## Zr₃MoN₆ (zirconium molybdenum nitride) (Ia3̄)
r2SCAN results
shear modulus μ: 116 GPa
modulus of elasticity: 298 GPa

## BaTi8NbGa26AlO5 (I4mm)
r2SCAN results
formation energy with respect to competing phases: 98 meV/atom
N(E_F): 0.27 per eV per atom

## Hg₁₃Se₂ (mercury selenide) (C2/m)
r2SCAN results
theoretical E_g: 0.0 eV

## Cs₂NH₂ (C2)
r²SCAN+rVV10 results
theoretical E_g: 0.0 eV